DFT results

Formula & Case & Theory & Remark & est. post-escape outward K.E. of SiO (recoil energy 17.27 eV) [eV] \\
\hline
H-terminated Si$_{0.5}$Ge$_{0.5}$(100)-(2×1), one H per dimer atom, with added O at 19.6 nm⁻² & recoil ejection of SiO from the surface, kick along the outward normal to the group SiO as a whole with ligands that it shared with its neighbours, which has 2 Si-O, 1 Si-Ge and 1 O-Si bonds to the surface and whose Si lies 4.75 Å below the highest atom, 1.22 nm² cell at 0 K & r2SCAN molecular dynamics & not checked against measurements & 0.48 \\